First-principles data

- HfZrO4 (space group Pmmn, #59), (100) surface plane, 5.4 Å film: GGA-PBE VBM depth below vacuum 4.83 eV
- Cd4Se3Te (space group P3m1), under +2.4% of biaxial strain in the (0001) plane: GGA-PBE calculated energy of the lowest unoccupied state relative to the highest occupied state 0.119 eV
- anhydrite (CaSO4) (space group Cmcm, #63), substitutional Ag on the Ca site, 1 in 8: PET-OMat-S (machine-learned potential) substitutional energy 7.58 eV
- tetragonal WSi2, (110) surface plane, 9.0 Å film: AM05 E_vac − EF 4.31 eV; vs experiment: WSi2 (I4/mmm): work function = 4.62 eV
- WIrO4 (space group Cmmm, #65), (100) surface plane, 6.5 Å film: PET-OMat-S (machine-learned potential) surface energy 1.51 J/m^2
- CoPd (space group R-3m, #166), (10-10) surface plane, 6.2 Å film: MEAM (force field) surface energy 2.01 J/m^2
- AuCuAl4 (space group I422, #97): PET-OMat-S (machine-learned potential) K0 98 GPa
- ScGaN2 (space group R-3m, #166): HSE calculated largest energy gap near the Fermi level 2.668 eV, calculated energy of the lowest unoccupied state relative to the highest occupied state 2.668 eV